DFT results

With PBEsol, we obtain for Sb3Al2AsN2P2 (Cm) a V/N of 21 Å3/atom. Calculations on ZnMo4C2P (P-6m2) (constrained to the Nb4ZnC2P lattice) with PBEsol yield a ρ(300 K) of 75 uOhm cm. Calculations on CaTl2GeS4 (I-42m) with LDA yield a V/N of 24 Å3/atom. Calculations on Zn3Pd3Mg5Lu (Imm2) with r2SCAN yield a formation energy per atom of -0.4 eV per atom. Calculations on Cu3Rh2 (R-3m) with PBEsol yield a formation energy per atom of 0.0 eV per atom. With PBEsol, we obtain for InTi2C (P6_3/mmc) (+1.2% (10-10) biaxial strain) a calculated band gap E_g of 0.0 eV. In the lab, unstrained InTi2C (P63/mmc) shows a band gap of 0 eV (a metal, no gap). With HSE12s, we obtain for ordered MgSb0.5As1.5 (C2) a bulk elastic modulus of 39 GPa. With PET-OMat-S (machine-learned potential), we obtain for LaAu2In2 (I4/mmm) a Voigt–Reuss–Hill shear modulus of 13.01 GPa, an E_VRH of 36.91 GPa, an elastic stiffness constant C11 of 78.54 GPa, an elastic stiffness constant C12 of 72.24 GPa, an elastic stiffness constant C13 of 68.35 GPa and an elastic stiffness constant C33 of 114.4 GPa.